Calculations on CuAl2-type iron distannide with DFT-r2SCAN yield a size of the spin moment per iron atom with spin-orbit interaction included of 2.50 Bohr magnetons.

With r2SCAN+rVV10, we obtain for ReAg3Cl8 in C222, #21 a size of the spin moment per rhenium atom with spin-orbit interaction included of 1.59 Bohr magnetons and a total spin mag. moment incl. SO coupling of 2.19 μB per formula unit.